Relaxed structures from a DFT study of these cases, among others:
- a parallel bilayer of CdBr2 in AbC AbC stacking; sites lettered from the bottom, anions in capitals
- a parallel bilayer of CdBr2 in AbC BcA stacking; sites lettered from the bottom, anions in capitals
- a parallel bilayer of CdBr2 midway between AbC AbC and AbC BcA stacking; sites lettered from the bottom, anions in capitals
- a parallel bilayer of CdBr2 in AbC CaB stacking; sites lettered from the bottom, anions in capitals
- a parallel bilayer of CdBr2 sliding from AbC AbC to AbC BcA stacking; sites lettered from the bottom, anions in capitals
- a parallel bilayer of CdBr2 with its upper layer shifted 1/6 of the cell's long diagonal from AbC CaB stacking; sites lettered from the bottom, anions in capitals
- a parallel bilayer of CdBr2 with its upper layer shifted 5/12 of the cell's long diagonal from AbC CaB stacking; sites lettered from the bottom, anions in capitals
- a parallel bilayer of CdBr2 with its upper layer shifted 7/12 of the cell's long diagonal from AbC CaB stacking; sites lettered from the bottom, anions in capitals

They can include metastable forms, forms that only their symmetry keeps from distorting, and reference structures, such as a clean host or a free molecule. Many lattices were held, and may come from another functional.

A free-standing sheet (4 Br and 2 Cd atoms), relaxed in r2SCAN+rVV10:
6
Lattice="3.4342 -1.9828 0 3.4342 1.9828 0 0 0 24" pbc="T T F"
Br 0 0 6.914
Cd 2.289 0 8.492
Br 4.579 0 10.07
Br 4.579 0 13.93
Cd 0 0 15.508
Br 2.289 0 17.086

A free-standing sheet (4 Br and 2 Cd atoms), relaxed in r2SCAN+rVV10 with the layers' lateral shift held:
6
Lattice="3.4342 -1.9828 0 3.4342 1.9828 0 0 0 24" pbc="T T F"
Br 0.01 0 7.054
Cd 2.293 0 8.632
Br 4.565 0 10.209
Br 5.738 0 13.791
Cd 1.141 0 15.368
Br 3.424 0 16.946

A free-standing sheet (4 Br and 2 Cd atoms), relaxed in r2SCAN+rVV10:
6
Lattice="3.4342 -1.9828 0 3.4342 1.9828 0 0 0 24" pbc="T T F"
Br 0 0 7.256
Cd 2.289 0 8.834
Br 4.579 0 10.41
Br 0 0 13.59
Cd 2.289 0 15.166
Br 4.579 0 16.744

A free-standing sheet (4 Br and 2 Cd atoms), relaxed in r2SCAN+rVV10 with the layers' lateral shift held:
6
Lattice="3.4342 -1.9828 0 3.4342 1.9828 0 0 0 24" pbc="T T F"
Br 6.863 0 7.218
Cd 2.287 0 8.796
Br 4.587 0 10.372
Br 0.565 0 13.628
Cd 2.864 0 15.204
Br 5.157 0 16.782

A free-standing sheet (4 Br and 2 Cd atoms), relaxed in r2SCAN+rVV10 with the layers' lateral shift held:
6
Lattice="3.4342 -1.9828 0 3.4342 1.9828 0 0 0 24" pbc="T T F"
Br 6.867 0 7.19
Cd 2.289 0 8.767
Br 4.58 0 10.343
Br 1.143 0 13.657
Cd 3.435 0 15.233
Br 5.725 0 16.81

A free-standing sheet (4 Br and 2 Cd atoms), relaxed in r2SCAN+rVV10 with the layers' lateral shift held:
6
Lattice="3.4342 -1.9828 0 3.4342 1.9828 0 0 0 24" pbc="T T F"
Br 0.003 0 7.215
Cd 2.29 0 8.793
Br 4.576 0 10.368
Br 1.72 0 13.632
Cd 4.006 0 15.207
Br 6.294 0 16.785

A free-standing sheet (4 Br and 2 Cd atoms), relaxed in r2SCAN+rVV10:
6
Lattice="3.4342 -1.9828 0 3.4342 1.9828 0 0 0 24" pbc="T T F"
Br 0 0 7.251
Cd 2.289 0 8.829
Br 4.579 0 10.404
Br 2.289 0 13.596
Cd 4.579 0 15.171
Br 0 0 16.749

A free-standing sheet (4 Br and 2 Cd atoms), relaxed in r2SCAN+rVV10 with the layers' lateral shift held:
6
Lattice="3.4342 -1.9828 0 3.4342 1.9828 0 0 0 24" pbc="T T F"
Br 6.859 0 7.053
Cd 2.286 0 8.631
Br 4.592 0 10.208
Br 3.422 0 13.792
Cd 5.727 0 15.369
Br 1.154 0 16.947

A free-standing sheet (2 Br and 1 Cd atoms), relaxed in r2SCAN+rVV10:
3
Lattice="3.4342 -1.9828 0 3.4342 1.9828 0 0 0 24" pbc="T T F"
Br 0 0 10.422
Cd 2.289 0 12
Br 4.579 0 13.578

A free-standing sheet (4 Br and 2 Cd atoms), relaxed in rev-vdW-DF2:
6
Lattice="3.4466 -1.9899 0 3.4466 1.9899 0 0 0 24" pbc="T T F"
Br 0 0 6.909
Cd 2.298 0 8.499
Br 4.595 0 10.091
Br 4.595 0 13.909
Cd 0 0 15.501
Br 2.298 0 17.091

A free-standing sheet (4 Br and 2 Cd atoms), relaxed in rev-vdW-DF2 with the layers' lateral shift held:
6
Lattice="3.4466 -1.9899 0 3.4466 1.9899 0 0 0 24" pbc="T T F"
Br 0.013 0 7.049
Cd 2.302 0 8.64
Br 4.578 0 10.231
Br 5.761 0 13.769
Cd 1.144 0 15.36
Br 3.434 0 16.951

A free-standing sheet (4 Br and 2 Cd atoms), relaxed in rev-vdW-DF2:
6
Lattice="3.4466 -1.9899 0 3.4466 1.9899 0 0 0 24" pbc="T T F"
Br 0 0 7.254
Cd 2.298 0 8.844
Br 4.595 0 10.432
Br 0 0 13.568
Cd 2.298 0 15.156
Br 4.595 0 16.746

A free-standing sheet (4 Br and 2 Cd atoms), relaxed in rev-vdW-DF2 with the layers' lateral shift held:
6
Lattice="3.4466 -1.9899 0 3.4466 1.9899 0 0 0 24" pbc="T T F"
Br 6.886 0 7.212
Cd 2.295 0 8.802
Br 4.605 0 10.392
Br 0.565 0 13.608
Cd 2.875 0 15.198
Br 5.177 0 16.788

A free-standing sheet (4 Br and 2 Cd atoms), relaxed in rev-vdW-DF2 with the layers' lateral shift held:
6
Lattice="3.4466 -1.9899 0 3.4466 1.9899 0 0 0 24" pbc="T T F"
Br 6.891 0 7.185
Cd 2.297 0 8.775
Br 4.598 0 10.364
Br 1.146 0 13.636
Cd 3.447 0 15.225
Br 5.746 0 16.815

A free-standing sheet (4 Br and 2 Cd atoms), relaxed in rev-vdW-DF2 with the layers' lateral shift held:
6
Lattice="3.4466 -1.9899 0 3.4466 1.9899 0 0 0 24" pbc="T T F"
Br 0.003 0 7.204
Cd 2.299 0 8.795
Br 4.592 0 10.384
Br 1.727 0 13.616
Cd 4.02 0 15.205
Br 6.316 0 16.796

A free-standing sheet (4 Br and 2 Cd atoms), relaxed in rev-vdW-DF2:
6
Lattice="3.4466 -1.9899 0 3.4466 1.9899 0 0 0 24" pbc="T T F"
Br 0 0 7.23
Cd 2.298 0 8.821
Br 4.595 0 10.41
Br 2.298 0 13.59
Cd 4.595 0 15.179
Br 0 0 16.77

A free-standing sheet (4 Br and 2 Cd atoms), relaxed in rev-vdW-DF2 with the layers' lateral shift held:
6
Lattice="3.4466 -1.9899 0 3.4466 1.9899 0 0 0 24" pbc="T T F"
Br 6.883 0 7.047
Cd 2.294 0 8.637
Br 4.61 0 10.228
Br 3.432 0 13.772
Cd 5.748 0 15.363
Br 1.16 0 16.953

A free-standing sheet (2 Br and 1 Cd atoms), relaxed in rev-vdW-DF2:
3
Lattice="3.4466 -1.9899 0 3.4466 1.9899 0 0 0 24" pbc="T T F"
Br 0 0 10.409
Cd 2.298 0 12
Br 4.595 0 13.591

A free-standing sheet (4 Br and 2 Cd atoms), relaxed in optB86b-vdW:
6
Lattice="3.4359 -1.9837 0 3.4359 1.9837 0 0 0 24" pbc="T T F"
Br 0 0 6.911
Cd 2.291 0 8.505
Br 4.581 0 10.099
Br 4.581 0 13.901
Cd 0 0 15.495
Br 2.291 0 17.089

A free-standing sheet (4 Br and 2 Cd atoms), relaxed in optB86b-vdW with the layers' lateral shift held:
6
Lattice="3.4359 -1.9837 0 3.4359 1.9837 0 0 0 24" pbc="T T F"
Br 0.014 0 7.049
Cd 2.295 0 8.643
Br 4.563 0 10.237
Br 5.745 0 13.763
Cd 1.141 0 15.357
Br 3.422 0 16.951

A free-standing sheet (4 Br and 2 Cd atoms), relaxed in optB86b-vdW:
6
Lattice="3.4359 -1.9837 0 3.4359 1.9837 0 0 0 24" pbc="T T F"
Br 0 0 7.242
Cd 2.291 0 8.836
Br 4.581 0 10.429
Br 0 0 13.571
Cd 2.291 0 15.164
Br 4.581 0 16.758

A free-standing sheet (4 Br and 2 Cd atoms), relaxed in optB86b-vdW with the layers' lateral shift held:
6
Lattice="3.4359 -1.9837 0 3.4359 1.9837 0 0 0 24" pbc="T T F"
Br 6.865 0 7.207
Cd 2.288 0 8.801
Br 4.59 0 10.395
Br 0.563 0 13.605
Cd 2.866 0 15.199
Br 5.161 0 16.793

A free-standing sheet (4 Br and 2 Cd atoms), relaxed in optB86b-vdW with the layers' lateral shift held:
6
Lattice="3.4359 -1.9837 0 3.4359 1.9837 0 0 0 24" pbc="T T F"
Br 6.87 0 7.181
Cd 2.29 0 8.775
Br 4.584 0 10.368
Br 1.142 0 13.632
Cd 3.437 0 15.225
Br 5.729 0 16.819

A free-standing sheet (4 Br and 2 Cd atoms), relaxed in optB86b-vdW with the layers' lateral shift held:
6
Lattice="3.4359 -1.9837 0 3.4359 1.9837 0 0 0 24" pbc="T T F"
Br 0.002 0 7.201
Cd 2.291 0 8.795
Br 4.578 0 10.388
Br 1.721 0 13.612
Cd 4.008 0 15.205
Br 6.297 0 16.799

A free-standing sheet (4 Br and 2 Cd atoms), relaxed in optB86b-vdW:
6
Lattice="3.4359 -1.9837 0 3.4359 1.9837 0 0 0 24" pbc="T T F"
Br 0 0 7.227
Cd 2.291 0 8.82
Br 4.581 0 10.413
Br 2.291 0 13.587
Cd 4.581 0 15.18
Br 0 0 16.773

A free-standing sheet (4 Br and 2 Cd atoms), relaxed in optB86b-vdW with the layers' lateral shift held:
6
Lattice="3.4359 -1.9837 0 3.4359 1.9837 0 0 0 24" pbc="T T F"
Br 6.861 0 7.045
Cd 2.287 0 8.639
Br 4.596 0 10.233
Br 3.421 0 13.767
Cd 5.73 0 15.361
Br 1.156 0 16.955

A free-standing sheet (2 Br and 1 Cd atoms), relaxed in optB86b-vdW:
3
Lattice="3.4359 -1.9837 0 3.4359 1.9837 0 0 0 24" pbc="T T F"
Br 0 0 10.406
Cd 2.291 0 12
Br 4.581 0 13.594

A free-standing sheet (4 Br and 2 Cd atoms), relaxed in LDA:
6
Lattice="3.37 -1.9457 0 3.37 1.9457 0 0 0 24" pbc="T T F"
Br 0 0 7.026
Cd 2.247 0 8.582
Br 4.493 0 10.139
Br 4.493 0 13.861
Cd 0 0 15.418
Br 2.247 0 16.974

A free-standing sheet (4 Br and 2 Cd atoms), relaxed in LDA with the layers' lateral shift held:
6
Lattice="3.37 -1.9457 0 3.37 1.9457 0 0 0 24" pbc="T T F"
Br 0.008 0 7.16
Cd 2.25 0 8.716
Br 4.482 0 10.273
Br 5.627 0 13.727
Cd 1.12 0 15.284
Br 3.362 0 16.84

A free-standing sheet (4 Br and 2 Cd atoms), relaxed in LDA:
6
Lattice="3.37 -1.9457 0 3.37 1.9457 0 0 0 24" pbc="T T F"
Br 0 0 7.38
Cd 2.247 0 8.936
Br 4.493 0 10.494
Br 0 0 13.506
Cd 2.247 0 15.064
Br 4.493 0 16.62

A free-standing sheet (4 Br and 2 Cd atoms), relaxed in LDA with the layers' lateral shift held:
6
Lattice="3.37 -1.9457 0 3.37 1.9457 0 0 0 24" pbc="T T F"
Br 6.734 0 7.34
Cd 2.244 0 8.895
Br 4.502 0 10.453
Br 0.553 0 13.547
Cd 2.81 0 15.105
Br 5.061 0 16.66

A free-standing sheet (4 Br and 2 Cd atoms), relaxed in LDA with the layers' lateral shift held:
6
Lattice="3.37 -1.9457 0 3.37 1.9457 0 0 0 24" pbc="T T F"
Br 6.738 0 7.306
Cd 2.246 0 8.862
Br 4.496 0 10.419
Br 1.121 0 13.581
Cd 3.371 0 15.138
Br 5.618 0 16.694

A free-standing sheet (4 Br and 2 Cd atoms), relaxed in LDA with the layers' lateral shift held:
6
Lattice="3.37 -1.9457 0 3.37 1.9457 0 0 0 24" pbc="T T F"
Br 0.001 0 7.33
Cd 2.247 0 8.885
Br 4.492 0 10.443
Br 1.687 0 13.557
Cd 3.931 0 15.115
Br 6.177 0 16.67

A free-standing sheet (4 Br and 2 Cd atoms), relaxed in LDA:
6
Lattice="3.37 -1.9457 0 3.37 1.9457 0 0 0 24" pbc="T T F"
Br 0 0 7.366
Cd 2.247 0 8.922
Br 4.493 0 10.479
Br 2.247 0 13.521
Cd 4.493 0 15.078
Br 0 0 16.634

A free-standing sheet (4 Br and 2 Cd atoms), relaxed in LDA with the layers' lateral shift held:
6
Lattice="3.37 -1.9457 0 3.37 1.9457 0 0 0 24" pbc="T T F"
Br 6.734 0 7.157
Cd 2.244 0 8.712
Br 4.502 0 10.27
Br 3.361 0 13.73
Cd 5.619 0 15.288
Br 1.13 0 16.843

A free-standing sheet (2 Br and 1 Cd atoms), relaxed in LDA:
3
Lattice="3.37 -1.9457 0 3.37 1.9457 0 0 0 24" pbc="T T F"
Br 0 0 10.444
Cd 2.247 0 12
Br 4.493 0 13.556

A free-standing sheet (4 Br and 2 Cd atoms), relaxed in r2SCAN+rVV10 with the layers' lateral shift held:
6
Lattice="3.4342 -1.9828 0 3.4342 1.9828 0 0 0 24" pbc="T T F"
Br 3.433 1.974 7.128
Cd 2.289 -0.003 8.705
Br 4.581 0.012 10.282
Br 1.143 0.484 13.718
Cd 3.435 0.499 15.295
Br 5.725 0.505 16.872
